Calculated properties

Q: What does DFT (r2SCAN) give for v_La^0 (8-fold site) in lanthanum antimonide (La5Sb3) [P6_3/mcm, No. 193] (32 atoms/cell)?
A: The density of states within about 0.4 eV of the Fermi level is 0.954 states/eV per atom.

Q: What does DFT (PBEsol) give for Ga_Ge (3-fold site) in Ge2 Pd6 Si1 [P-6, No. 174] (25% Ga-doped)?
A: The density of states within about 0.4 eV of the Fermi level is 0.270 states/eV per atom.

Task: estimate the optB88-vdW result for scandium gallium aluminum carbide (Sc6GaAlC2) [P4/mmm, No. 123] (remark: doubtful: the average over energy may be far from the value at the Fermi level itself, and can even change the other way).
Answer: density of states within about 0.4 eV of the Fermi level 0.322 states/eV per atom

Task: estimate the DFT (PBEsol) result for v_As^0 in Al1 As1 Ga2 N2 [P3m1, No. 156] (24 atoms/cell).
Answer: density of states within about 0.4 eV of the Fermi level 0.206 states/eV per atom

Q: What does rev-vdW-DF2 give for As_Se (site 2 of 3) in Pd2 S1 Se3 [Pc, No. 7] (8.33% As-doped)?
A: The density of states within about 0.4 eV of the Fermi level is 0.554 states/eV per atom.

Q: What does DFT (PBEsol) give for titanium rhenium germanide (TiReGe) [P31m, No. 157]?
A: The density of states within about 0.4 eV of the Fermi level is 0.306 states/eV per atom.

Task: estimate the DFT (r2SCAN) result for Al substituting for Si (next to 2 Ge, 4 Ti and 3 Zr) in ZrTiSiGe [Pm] (25% Al).
Answer: density of states within about 0.4 eV of the Fermi level 0.400 states/eV per atom

Q: What does DFT (PBEsol) give for Cu3AsSe4 [I-42m]?
A: The density of states within about 0.4 eV of the Fermi level is 0.387 states/eV per atom.

Q: What does DFT-LDA give for P_S in Mo1 S2 Te2 Ti1 [P-6m2, No. 187] (on 1 of 8 sublattice sites) (remark: doubtful)?
A: The density of states within about 0.4 eV of the Fermi level is 0.568 states/eV per atom.

Task: estimate the BLYP result for N_O in cesium superoxide [I4/mmm, No. 139] (1-in-16 doping, with -2% equibiaxial strain parallel to (001)).
Answer: density of states within about 0.4 eV of the Fermi level 1.301 states/eV per atom

Q: What does DFT (PBE) give for Co substituting for Cu (next to 4 Al and 4 Cu) in D03 Cu3Al [Fm-3m] (1 in 24) (remark: doubtful: the k-mesh, or the interpolation on it, may be too coarse)?
A: The density of states within about 0.4 eV of the Fermi level is 0.278 states/eV per atom.

Q: What does r2SCAN+rVV10 give for niobium molybdenum selenide (NbMoSe4) [P-6m2, No. 187]?
A: The density of states within about 0.4 eV of the Fermi level is 0.373 states/eV per atom.